| compound | symmetry | case | functional | remark | result |
|---|---|---|---|---|---|
| one W atom on free-standing graphene with a divacancy whose 4 rim atoms each carry one H | - | where it lands | r2SCAN+rVV10 | this method missed its lab check | distance from the sheet's mid-plane 2.04 Å |
| β-Si3N4(0001) surface with 6.0 NH2 and 6.0 NH groups per nm² | - | Cl atom (bonded to Si; accepting an H bond from N; one of 2 alike) of intact adsorbed SiCl4, coverage 0.67 per nm² | r2SCAN+rVV10 | - | bond length Cl-Si 2.23 Å; hydrogen-bond length from H to its acceptor (accepted from N) 2.51 Å; height above the adsorbate-free surface's top heavy atom 2.1 Å |
| NiAl | No. 221 | Cl_i migration | r2SCAN + harmonic transition-state theory | not checked against measurements; the small cell strains the interstitial, raising its energy; the small cell strains the saddle, raising its energy; most of the impurity would be trapped at vacancies, so a measured diffusivity would be lower | log10 of the diffusivity in m²/s (100 °C) -10.7; log10 of the diffusivity in m²/s (400 °C) -9.0; log10 of the diffusivity in m²/s (800 °C) -8.3; activation energy of diffusion (Arrhenius slope at 400 °C) 0.28 eV; log10 of the diffusion prefactor D0 in m²/s (400 °C) -7.0 |
| carbon-doped oxide (SiCOH) with one CH3 per Si (amorphous Si22C22O33H66 model) | - | reaction Si-O + NH3 → Si-NH2 + H-O of one molecule with one Si-O bond, at one 1.63 Å bond picked for a low transition state, with the attacked Si bonded to 3 O and 1 C, and the leaving O to 2 Si at an angle of 140° to the bond, with the molecule beside it, before it reacts | r2SCAN+rVV10 | the glass is a bond-switching model; other bonds change too | Bader charge of the attacked Si 3.16 e; Bader charge of the leaving O -1.64 e; Bader charge of the molecule's N -1.28 e; Bader charge of the transferred H 0.43 e |
| an interstitial H2 molecule in amorphous In-Ga-Zn oxide (In:Ga:Zn = 2:3:1) | - | mean over sites beside voids | HSE06 + transition-state theory with r2SCAN prefactors | a learned potential made the glass; not checked against measurements | log10 of the lowest-barrier hop's rate per second (charge 0, from H2 to one H on metal and a hydroxyl, at 100 °C) 4.3; log10 of the lowest-barrier hop's rate per second (charge 0, from H2 to one H on metal and a hydroxyl, at 250 °C) 6.4; log10 of the lowest-barrier hop's rate per second (charge 0, from H2 to one H on metal and a hydroxyl, at 400 °C) 7.6 |
| substrate-free Hf0.5Zr0.5O2 film with a thickness of 6 cation layers, cut parallel to the (001) plane of the polar Pca21 crystal | - | polar axis c, Hf and Zr in alternate planes, with 1 × (NH2⁻ added on the positive face and H⁺ added on the negative face) per 26 Å² cell | HSE06 on r2SCAN+rVV10 geometries | not checked against measurements | surface energy (mean of both faces, relative to the crystal and free NH3 at 0 K) 1.37 J/m²; energy relative to the bulk monoclinic (P21/c) phase and free NH3 at 0 K 443.8 meV per cation; energy of the crystal that it was cut from relative to the bulk monoclinic (P21/c) phase 67.1 meV per cation |
| single gas-phase pair of neutral N and Se atoms | - | lowest electronic state found, classical scattering by the repulsive part of the potential, by centre-of-mass energy | scalar-relativistic LDA | not checked against measurements | momentum-transfer cross section (at 100 eV) 2.42 Å²; momentum-transfer cross section (at 300 eV) 1.40 Å²; momentum-transfer cross section (at 1000 eV) 0.645 Å²; momentum-transfer cross section (at 3000 eV) 0.283 Å² |
| the gas-phase dissociation BOCl2⁻ → BOCl + Cl⁻ | - | - | ωB97M-V//ωB97X-D3(BJ) | not checked against measurements | dissociation energy at 0 K 1.63 eV |
| perfect crystal of bcc Mo | - | pulled normal to (321) at 0 K with the lateral lattice held and no shear, in its smallest cell, which allows no slip, tension positive | RPBE | - | normal stress (at 0% strain) -0.2 GPa; normal stress (at 3% strain) 10.5 GPa; normal stress (at 6% strain) 18.7 GPa; normal stress (at 9% strain) 25.1 GPa; normal stress (at 12% strain) 30.0 GPa; normal stress (at 15% strain) 33.4 GPa |
| CCHC(C)O* → CCHCC* + O* on Ru(10-11) | - | - | RPBE//rev-vdW-DF2 | - | activation barrier from the adsorbed reactant 1.51 eV |
| single gas-phase pair of neutral Sr and Pd atoms | - | lowest electronic state found, head-on collision, by centre-of-mass energy | scalar-relativistic ωB97M-V | not checked against measurements | distance of closest approach (at 1 eV) 1.929 Å; distance of closest approach (at 3 eV) 1.813 Å; distance of closest approach (at 10 eV) 1.616 Å; distance of closest approach (at 30 eV) 1.396 Å; distance of closest approach (at 100 eV) 1.137 Å; distance of closest approach (at 300 eV) 0.911 Å |
| the reaction Al(CH3CH(CH2)CH3)3* + RhCl3* → Al(CH3CH(CH2)CH3)3Cl* + RhCl2* on Al/Rh-terminated RhAl(110) | - | - | optB88-vdW//rev-vdW-DF2 | this method puts whole depositions too far uphill | reaction energy (each species adsorbed separately) -0.67 eV |
| fluorinated silica glass (SiOF) at 7 at.% F (simulated as Si36F8O68) | - | one Cl2 molecule, at one cell's bottleneck, in a ring of 11 Si and 11 O atoms, centred 1.98 Å from the nearest atom of the undisturbed glass, closest contact Cl to F 2.76 Å | rev-vdW-DF2 on r2SCAN+rVV10 geometries | not checked against measurements; the glass is a bond-switching model | barrier to permeation (highest point of the easiest path through the glass, relative to the free gas) 1.20 eV; barrier to diffusion (highest point of the easiest path through the glass, relative to the lowest site) 1.59 eV |
| phosphosilicate glass (PSG) with P:Si = 1:8 (Si32P4O74 model) | - | reaction P-O + HCl → P-Cl + H-O of one molecule with one P-O bond, at one 1.58 Å bond picked for a low product, with the attacked P bonded to 4 O, and the leaving O to 1 P and 1 Si at an angle of 143° to the bond | r2SCAN+rVV10 | not checked against measurements; the glass is a bond-switching model | energy of the molecule beside the bond before it reacts (relative to the free gas and the empty glass) -0.18 eV |
| amorphous Al2O3 with 7.2 OH per 100 Å² of surface | - | full inhibitor layer of (dimethylamino)trimethylsilane (bound by SiMe3(NMe2) + H* → SiC3H9* + C2H7N), 1.11 nm² cell, 2.7 molecules per nm² | HSE06-D3(BJ)//r2SCAN+rVV10 | r2SCAN+rVV10 missed its lab check on layers' densities and losses; one patch of a glass that a learned potential made; the slab has a lower form | mean reaction energy per molecule -1.16 eV; reaction energy of putting back the most weakly held molecule -1.17 eV |
| reaction of H3PO4 with Si(OH)2(OSiH3)2 in aqueous solution to form H2O and Si(OH)(OSiH3)2(OP(O)(OH)2) | - | undissociated molecules at 1 mol/L in pure water, no explicit solvent | ωB97M-V/C-PCM//B3LYP-D4 | checked against only a few measurements | Gibbs energy of reaction at 25 °C 8.0 kJ/mol |
| amorphous SiO2 with 4.1 OH per 100 Å² of surface | - | methoxo(methyl)bis(methylcyclopentadienyl)hafnium adsorbed on a full inhibitor layer of butylphosphonic acid (bound by BuPO3H2 + OH* → PC4H10O3* + H2O; 3.4 per nm²), less one molecule per cell,, 1.45 nm² cell | ωB97M-V//r2SCAN+rVV10 | not checked against measurements; a better pose may have been missed; one patch of a glass that a learned potential made; the slab has a lower form | molecular adsorption energy (negative if bound) -1.00 eV |
| amorphous Ga-Zn oxide (Ga:Zn = 1:2) | - | Zn atom (bonded to 4 O; 3.94 Å from the defect) at interstitial H (charge +1; as a hydroxyl; nearest metals Zn at 2.3 Å, Zn at 2.4 Å, Ga at 2.5 Å, Zn at 2.5 Å and Zn at 2.6 Å) | LAK on r2SCAN geometries | such values missed their lab check; a learned potential made the glass | quadrupole coupling C_Q of ⁶⁷Zn 23.7 MHz |
| unmodified iridium (111) | - | ordered monolayer of the carboxylic acid C19H38O2 (R-COOH → RCOO* + ½ H2, R = octadecyl) | r2SCAN+rVV10 on rev-vdW-DF2 geometries | this kind of calculation missed its lab check | packing density with the lowest energy per molecule (out of 3.93, 4.49 and 5.24) 4.49 molecules/nm² |
| AlN (wurtzite), Gd content 8.33% of cation sites | - | (0001) film at 0% biaxial strain, one quasi-random Al44Gd4N48 cell | DFT-LDA | the same calculation in r2SCAN+rVV10 missed its lab check | optical permittivity perpendicular to c 4.84; optical permittivity along c 5.02 |
| β-ZrF4(100) with one added ZrF4 unit | - | added Zr atom (originally bonded to 6 F) carrying 3 hfac (the surface has 3 F fewer), 1.54 nm² cell | r2SCAN+rVV10 | crowded by its periodic images | Bader charge of the Zr atom 2.83 e; total Bader charge of the ligands -1.96 e; outward displacement of the Zr atom 0.38 Å; length of the Zr atom's shortest bond to the surface 2.06 Å; number of the Zr atom's remaining bonds to the surface 3 |
| bare W(110) slab | - | reaction [S]* + TaCl5 → Cl* + [S]TaCl4* at a full inhibitor layer of butanethiol (bound by BuSH → C4H9* + S* + ½ H2; 2.7 per nm²), 1.48 nm² cell, gas at 10 Pa | transition-state theory on rev-vdW-DF2//r2SCAN+rVV10 | not checked against measurements; an unconfirmed saddle; the product can fall back, so it assumes a further step that takes 1 s; the separated products may be too high; with estimated vibrations | log10 of the net rate per site in s⁻¹, ignoring competing reactions (250 °C) -11.5; log10 of the net rate per site in s⁻¹, ignoring competing reactions (400 °C) -12.1; log10 of the net rate per site in s⁻¹, ignoring competing reactions (550 °C) -12.4 |
| amorphous InGaZnO4 (cooled at 270 K/ps) | - | O atom (bonded to 1 In, 1 Ga and 1 Zn at 1.83 to 2.13 Å), defect-free, quenched sample 1 | DFT (r2SCAN) | such values missed their lab check; a learned potential made the glass | quadrupole coupling C_Q of ¹⁷O 5.24 MHz; field-gradient asymmetry η 0.62 |
| wz-AlN:B,Gd with 16.7% B and 16.7% Gd as percentages of all cation sites | - | stress-free, one quasi-random Al32B8Gd8N48 cell | DFT (PBEsol) | - | static permittivity perpendicular to c (at fixed strain) 11.73; static permittivity along c (at fixed strain) 14.36 |